tetragonal Pd4S(100)/cubic CaO(100) was studied in r2SCAN+rVV10, where its closest atomic contact across the interface equals 2.13 Å and its interface dipole potential step ΔV equals 2.16 eV.

Within r2SCAN with HSE06 band edges, Sn on Ge(111) is found to have a Schottky barrier Φn of 0.726 eV and a Schottky barrier Φp of -0.0735 eV.

trigonal HfTe2(0001)/cubic InSb(110) was studied in r2SCAN+rVV10, where its closest atomic contact across the interface equals 3.49 Å and its interface dipole potential step ΔV equals 0.140 eV.

CdSe/CdSe0.875Te0.125 on CdSe0.9375Te0.0625(001) was studied in HSE06+SOC, where its conduction band lineup (second layer measured from the first layer) equals 0.0460 eV, its valence band lineup (first layer measured from the second layer) equals -0.177 eV, its calculated bandgap of the first layer equals 1.37 eV and its calculated bandgap of the second layer equals 1.24 eV.

cubic ZnSe2(100)/cubic BaSnO3(100) was studied in r2SCAN+rVV10, where its ideal work of separation equals 0.647 J/m2, its closest atomic contact across the interface equals 1.95 Å and its interface dipole potential step ΔV equals 0.408 eV.

Within r2SCAN+rVV10, a ZrSeS/WSTe van der Waals heterostructure (remark: unreliable, as it has next to no gap) is found to have a binding energy per unit area of 16.6 meV/Å^2, a van der Waals gap of 3.58 Å and a potential step due to the interface dipole of 0.595 eV.

Within r2SCAN+rVV10, cubic Ag(111)/cubic CdS(111)A, coincidence cell 3 (remark: this method failed a lab check: work of separation) is found to have an ideal work of separation of 0.894 J/m2.

Within r2SCAN+rVV10 with HSE06 band edges, R32 Ni3Se2(11-20) on Cmcm BaPdS2(110) (remark: this method failed a lab check: a barrier's change between two metals on one substrate) is found to have a Schottky barrier Φn of 0.168 eV and a Schottky barrier Φp of 1.03 eV.

MgTe3Zn2 [Cc] was studied in r²SCAN, where its heat of formation equals -0.72 eV/atom.

Within r2SCAN+rVV10, hexagonal La(0001)/cubic BAs(111)A, coincidence cell 3 (remark: this method failed a lab check: work of separation) is found to have an ideal work of separation of 3.44 J/m2.

Within r2SCAN+rVV10 with HSE06 band edges, the hexagonal AlN(0001)A/trigonal SrMg2N2(0001) interface is found to have a valence band lineup (film measured from the substrate) of -1.85 eV and a conduction band lineup (film measured from the substrate) of 0.847 eV.

Within r2SCAN+rVV10 with HSE06 band edges, the SiO2(101) (I-42d)/orthorhombic RuAl2(111) interface is found to have a valence band lineup (film measured from the substrate) of -5.94 eV and a conduction band lineup (film measured from the substrate) of 1.30 eV.